Computed values

crystal; symmetry; system; theory; remark; result
antiferrodistortive TiSrO3; -; rhodium substituting for titanium (RhTi), net spin 1 μB at charge 0 and 0 μB at charge -1; DFT-r2SCAN; "the carrier changes its orbital on the way; depends on the cell's size; may include a distortion of the host itself; from an extrapolated curve; such barriers missed their lab check, and real ones can be far lower"; height of the crossing point above the initial-state minimum in the configuration coordinate diagram, hole capture at q = -1 0.00 eV
monoclinic Ga2O3; -; complex of a vacancy on the oxygen sublattice and sulfur substituting for oxygen (VO–SO), on the O site with 3 Ga neighbours at a mean 1.91 Å and the O site with 4 Ga neighbours at a mean 2.01 Å, net spin 0 μB at charge +2 and 1 μB at charge +1, in a metastable form at charge +1; DFT-HSE06; "one charge is never the lowest (negative U); from an extrapolated curve; such barriers missed their lab check, and real ones can be far lower"; "electron capture barrier Eb (classical, CCD, initial charge state q = +2) 0.14 eV; Marcus barrier for conduction-band electron capture by the +2 charge state 0.16 eV"
ZrHfO4; Pc, no. 7; zirconium–oxygen divacancy (VZr–VO), on the O site with 1 Hf + 2 Zr neighbours at a mean 2.11 Å, net spin 1 μB at charge +1 and 0 μB at charge 0, in a metastable form at charge +1; HISS; such barriers missed their lab check, and real ones can be far lower; "electron capture barrier Eb (classical, CCD, initial charge state q = +1) 2.08 eV; Marcus barrier for conduction-band electron capture by the +1 charge state 2.09 eV"
C; Fd-3m; Pt on C's site, net spin 0 μB at charge +2 and 1 μB at charge +1; DD-r2SCAN; such barriers missed their lab check, and real ones can be far lower; "height of the crossing point above the initial-state minimum in the configuration coordinate diagram, hole capture at q = +1 1.15 eV; ΔEb for h⁺ capture (Marcus), initial charge state +1 0.92 eV"